Calculated properties

Within DFT-PBEsol, cubic VNb₆In in Pm-3 (remark: without LO-TO splitting) is found to have a highest phonon wavenumber at q = 0 (without LO–TO splitting) of 261 cm⁻¹.